DFT results

UCl2F (Cmcm, orthorhombic)
functional: r²SCAN+rVV10
mass per unit volume: 5.59 g/cm^3

PuHgAgO5 (C2/c, monoclinic)
functional: HSE06 hybrid DFT
theoretical min. direct gap: 1.91 eV

Ni4MgLa (F-43m, cubic)
functional: r2SCAN meta-GGA
normalized volume derivative of the magnetic moment, (V/M)(dM/dV): 2.30
incompressibility K: 117 GPa

TiNi9Zn2 (P4/mmm)
functional: r2SCAN meta-GGA
bare intraband plasma frequency ħω_p: 3.56 eV
lowest of the three principal unscreened plasma energies: 2.52 eV
energy of the lowest-lying plasmon: 11.52 eV
−ε′/ε″ (633 nm): 0.60
total solar absorptance of an opaque surface: 33 %
daylight transmission at 10 nm thickness: 19 %

C11H9ClN2O2 (P-1)
functional: r²SCAN+rVV10
average QTAIM atomic volume of C: 9.5 Å^3
average QTAIM atomic volume of H: 5.5 Å^3
average QTAIM atomic volume of O: 15.9 Å^3
average QTAIM atomic volume of N: 16.3 Å^3
average QTAIM atomic volume of Cl: 31.5 Å^3

FeBaRb2O4 (I-4, tetragonal)
functional: r²SCAN+U
total magnetic moment per atom: 0.00 μB/atom

FeCo5Ni2 (I4/mmm)
functional: r2SCAN meta-GGA
magnetic moment at the Fe site: 2.90 μ_B
magnetic moment at the Ni site: 0.78 μ_B

Gd10Si8O3 (P6/mmm, hexagonal)
functional: r2SCAN meta-GGA
incompressibility: 98 GPa

Ga5Mn6 (C2/m, monoclinic)
functional: r2SCAN meta-GGA
average QTAIM atomic volume of Mn: 13.1 Å^3
average QTAIM atomic volume of Ga: 16.9 Å^3

Zn12AgCu6 (R-3, rhombohedral)
functional: r2SCAN meta-GGA
resistivity × MFP, worst axis: 9.27 ×10⁻¹⁶ Ω m²

In2SiTe6 (C2/c, monoclinic)
functional: r²SCAN+rVV10
dNN(Si–Te): 2.52 angstrom
dNN(In–Te): 2.77 angstrom
distance between nearest tellurium atoms: 2.78 angstrom

SrAl4O7 (C2/c)
functional: r2SCAN meta-GGA
hole eff. mass (c direction): 0.69 mₑ

PuBrF2 (Cmcm)
functional: r2SCAN meta-GGA
magnetic moment at the Pu site: 4.51 μ_B

C7H8N4 (P21212)
functional: r²SCAN+rVV10 shifted to the HSE06 gap
index of refraction along a at a wavelength of 589 nm: 1.76
index of refraction along b at a wavelength of 589 nm: 1.86
refractive index along the c axis at 589 nm: 1.65

AuCuCs2F8 (Immm, orthorhombic)
functional: r²SCAN+U
occupation n_5p per Cs atom: 6.0
centre of gravity of the occupied Cs 5p states with respect to the top of the valence band: -4.79 eV
occupation n_3d per Cu atom: 8.9
centre of gravity of the occupied Cu 3d states with respect to the top of the valence band: -3.83 eV
occupation n_5d per Au atom: 8.6
centre of gravity of the occupied Au 5d states with respect to the top of the valence band: -2.50 eV

MnNb2Ta (I4/mmm, tetragonal)
functional: r2SCAN meta-GGA
total magnetic moment per atom: 0.00 μB/atom